First-principles data

Within r2SCAN meta-GGA, a (110) surface slab of intermetallic TiW₂Mn (~9 Å thick, outermost Ti replaced by Hf) is found to have a magnetic moment of 0.40 μB per atom.
Sn₂Si₇C (R3m, #160) was studied in r2SCAN meta-GGA, where its mean atomic volume equals 20.6 Å^3/atom.
The (010) surface of NbCuSn (Pnma) (3.9 Å film) was studied in optB88-vdW, where its electron work function equals 4.24 eV.
The (010) surface of LaTaN2O (Pmc21) (11.3 Å film) was studied in r2SCAN meta-GGA, where its E_surf equals 1.71 J/m2.
Mg3Ir2CuIn3 (P-62m) was studied in PET-MAD-S 1.6 (machine-learned potential), where its G_VRH equals 41.15 GPa, its modulus of elasticity (Hill average) equals 107.9 GPa, its C11 equals 165.7 GPa, its C12 equals 81.57 GPa, its C13 equals 67.94 GPa and its C33 equals 113.8 GPa.
intermetallic Pd₅PtCu₄ (P2/m, #10) was studied in DFT (PBEsol), where its density equals 12.11 g/cc, its mean nearest-neighbor separation equals 2.569 Å, its a equals 4.656 Å, its b equals 2.693 Å, its c lattice constant equals 10.84 Å and its conventional-cell β equals 98.19 °.
Within DFT (PBEsol), intermetallic Pd₅Ag₂ (C2/c, #15) is found to have a lowest optical-branch frequency at the BZ center (negative for an imaginary mode) of 75.09 cm⁻¹.
The (110) facet of copper antimonide Cu₈Sb (I4/mmm, #139) (thickness t = 11.0 Å) was studied in r2SCAN+SOC, where its E_surf equals 1.79 J/m2.
A neutral Te-on-Se antisite in a sheet of ZrTiSe2Te2 (36-atom cell) was studied in DFT-LDA, where its electron work function equals 5.29 eV.
Bi substituting for Ir in IrGe4 (P3121) (1 in 6) was studied in HSE06 hybrid DFT (remark: doubtful: it includes the strain energy of another functional's geometry), where its substitution energy equals 4.47 eV.
a (110)-oriented intermetallic MgZrZn₂ surface (Fm3̄m, #225) (thickness t = 16.1 Å) was studied in r2SCAN meta-GGA, where its N(E) within ~0.2 eV of EF equals 0.400 states/eV per atom.
the rubidium strontium zinc sulfide Rb₂SrZn₂S₄ (C2/m, #12) was studied in r2SCAN meta-GGA, where its a equals 15.80 Å, its b equals 4.072 Å, its c lattice constant equals 7.990 Å, its density equals 3.587 g/cc, its mean nearest-neighbor separation equals 2.621 Å and its conventional-cell β equals 111.2 °.
Within HSE06 hybrid DFT, Au₈In₂SnPbSb₄ (Cmmm, #65) is found to have a N(E) within ~0.4 eV of EF of 0.377 states/eV per atom and a mixing energy relative to Au₄InSnSb₂ and Au₄InPbSb₂ in the I4/mmm structure of -1.818 meV atom⁻¹.
the barium lanthanum arsenide BaLaAs (Fmmm, #69) was studied in PET-OMat-S (machine-learned potential), where its compression modulus equals 31 GPa.
Within HSEsol, the (001) facet of magnesium palladium arsenide MgPd₂As (Pnma, #62) (thickness t = 5.6 Å) is found to have a theoretical Eg of 0.00 eV.
Within PBEsol+DMFT, the (101) facet of vanadium gallium carbide V₆Ga₂C (I4/mmm, #139) (thickness t = 8.8 Å) is found to have a largest persistent d-electron local moment in the paramagnet of 0.408 μB, a largest instantaneous d-shell magnetic moment of 1.978 μB and a quasiparticle mass renormalization of 1.393.